compound & system & method & remark & result \\
\hline
a-SiO$_2$ (4.1 OH/nm²) & reaction C6H12BO3* + H* → C6H13BO3 at a full inhibitor layer of pinacolborane (bound by HBpin + H* → BC6H12O2* + H2; 2.8 per nm²), supercell area of 1.45 nm² & transition-state theory on HSE06-D3(BJ)//r2SCAN+rVV10 & r2SCAN+rVV10 missed its lab check on layers' densities and losses; one patch of a glass that a learned potential made; the loss may only thin the layer; the reference surface relaxed to a lower form; the slab has a lower form & log10 of the net rate per site in s⁻¹ at 150 °C, for this reaction in the absence of competing ones -8.4; log10 of the net rate per site in s⁻¹ at 250 °C, for this reaction in the absence of competing ones -4.4; log10 of the net rate per site in s⁻¹ at 350 °C, for this reaction in the absence of competing ones -1.7; log10 of the net rate per site in s⁻¹ at 450 °C, for this reaction in the absence of competing ones 0.2 \\
clean (0001) surface of ruthenium & reaction MoCl5 → MoCl4* + Cl* at a full inhibitor layer of trimethoxy(propyl)silane (bound by Si(nPr)(OMe)3 → SiC6H15O3* + ½ H2; 1.9 per nm²), A = 1.57 nm², P = 10 Pa & transition-state theory on optB88-vdW//r2SCAN+rVV10 & not checked against measurements; an unconfirmed saddle; its electronic state is in doubt; the inhibitors move aside, over an unknown barrier; the product can fall back, so it assumes a further step that takes 1 s; with estimated vibrations & log10 of the net rate per site in s⁻¹ at 250 °C, for this reaction in the absence of competing ones 0.0; log10 of the net rate per site in s⁻¹ at 400 °C, for this reaction in the absence of competing ones 0.1; log10 of the net rate per site in s⁻¹ at 550 °C, for this reaction in the absence of competing ones 0.2 \\
clean (111) surface of copper & reaction Hf(NMe2)4 → C8H23HfN4* + H* (by C-H scission; Hf(NMe2)4 = tetrakis(dimethylamido)hafnium) at a full inhibitor layer of 1,2,4-triazole (bound by triazole → C2H2N3* + ½ H2; 5.4 per nm²), less one molecule per cell,, A = 1.48 nm², P = 10 Pa & transition-state theory on optB88-vdW//r2SCAN+rVV10 & not checked against measurements; assumes that the H is carried off; the inhibitors move aside, over an unknown barrier; with estimated vibrations & log10 of the net rate per site in s⁻¹ at 150 °C, for this reaction in the absence of competing ones 4.1; log10 of the net rate per site in s⁻¹ at 250 °C, for this reaction in the absence of competing ones 3.9; log10 of the net rate per site in s⁻¹ at 350 °C, for this reaction in the absence of competing ones 2.8 \\
a-HfO$_2$ (6.7 OH/nm²) & reaction O-[C4H12NSi]* + HfCp2Cl2 → O-Hf(C5H5)2Cl* + [C4H12NSi]Cl (HfCp2Cl2 = dichlorobis(cyclopentadienyl)hafnium) at a full inhibitor layer of bis(dimethylamino)dimethylsilane (bound by SiMe2(NMe2)2 + H* → SiC4H12N* + C2H7N; 1.7 per nm²), A = 1.19 nm², P = 10 Pa & transition-state theory on rev-vdW-DF2//r2SCAN+rVV10 & not checked against measurements; from a constrained structure, not a true saddle; one patch of a glass that a learned potential made; the final products' energy is unknown; with estimated vibrations & log10 of the net rate per site in s⁻¹ at 150 °C, for this reaction in the absence of competing ones -38.1; log10 of the net rate per site in s⁻¹ at 250 °C, for this reaction in the absence of competing ones -30.9; log10 of the net rate per site in s⁻¹ at 350 °C, for this reaction in the absence of competing ones -26.0 \\
clean (110) surface of tungsten & reaction [S]* + HfCp2Me2 → Me* + [S]Hf(C5H5)2Me* (HfCp2Me2 = bis(cyclopentadienyl)dimethylhafnium) at a full inhibitor layer of butanethiol (bound by BuSH → C4H9* + S* + ½ H2; 2.7 per nm²), A = 1.48 nm², P = 10 Pa & transition-state theory on optB88-vdW//r2SCAN+rVV10 & not checked against measurements; from a constrained structure, not a true saddle; the product can fall back, so it assumes a further step that takes 1 s; the separated products may be too high; with estimated vibrations & log10 of the net rate per site in s⁻¹ at 150 °C, for this reaction in the absence of competing ones -18.8; log10 of the net rate per site in s⁻¹ at 250 °C, for this reaction in the absence of competing ones -18.5; log10 of the net rate per site in s⁻¹ at 350 °C, for this reaction in the absence of competing ones -18.2 \\
bare amorphous Al2O3 & reaction [C4H12NSi]* + MoCl5 → Cl* + [C4H12NSi]MoCl4* at a full inhibitor layer of (dimethylamino)trimethylsilane (bound by SiMe3(NMe2) → SiC4H12N* + CH3*; 0.9 per nm²), 1.11 nm² cell, gas at 10 Pa & transition-state theory on HSE06-D3(BJ)//r2SCAN+rVV10 & not checked against measurements; from a constrained structure, not a true saddle; in the adsorbed product the ligand only bridges to the surface; one patch of a glass that a learned potential made; the product can fall back, so it assumes a further step that takes 1 s; the true top may be higher; with estimated vibrations & log10 of the net rate per site in s⁻¹ at 250 °C, for this reaction in the absence of competing ones -13.0; log10 of the net rate per site in s⁻¹ at 400 °C, for this reaction in the absence of competing ones -12.7; log10 of the net rate per site in s⁻¹ at 550 °C, for this reaction in the absence of competing ones -12.9 \\
amorphous Si$_3$N$_4$ with surface densities of 4.3 NH$_2$ and 4.3 NH per nm² & reaction C2F3O2* + H* → CF3COOH at a full inhibitor layer of CF3COOH (bound by CF3COOH + NH2* → C2O2F3* + NH3; 3.4 per nm²), supercell area of 1.16 nm² & transition-state theory on optB88-vdW//r2SCAN+rVV10 & r2SCAN+rVV10 missed its lab check on layers' densities and losses; its edge-sharing tetrahedra may be unusually reactive; no saddle was found; one patch of a glass that a learned potential made; the loss may only thin the layer; the slab has a lower form; with estimated vibrations & log10 of the net rate per site in s⁻¹ at 150 °C, for this reaction in the absence of competing ones -25.3; log10 of the net rate per site in s⁻¹ at 250 °C, for this reaction in the absence of competing ones -17.1; log10 of the net rate per site in s⁻¹ at 350 °C, for this reaction in the absence of competing ones -11.5; log10 of the net rate per site in s⁻¹ at 450 °C, for this reaction in the absence of competing ones -7.5 \\
clean TiN(100) & reaction Ru(tmm)(CO)3 → Ru(tmm)(CO)2* + CO* (Ru(tmm)(CO)3 = tricarbonyl(trimethylenemethane)ruthenium) at a full inhibitor layer of pyridine (bound by pyridine → C5H4N* + ½ H2; 4.5 per nm²), less one molecule per cell,, A = 1.78 nm², P = 10 Pa & transition-state theory on rev-vdW-DF2//r2SCAN+rVV10 & not checked against measurements; the product can fall back, so it assumes a further step that takes 1 s; with estimated vibrations & log10 of the net rate per site in s⁻¹ at 150 °C, for this reaction in the absence of competing ones -21.0; log10 of the net rate per site in s⁻¹ at 250 °C, for this reaction in the absence of competing ones -18.1; log10 of the net rate per site in s⁻¹ at 350 °C, for this reaction in the absence of competing ones -17.3 \\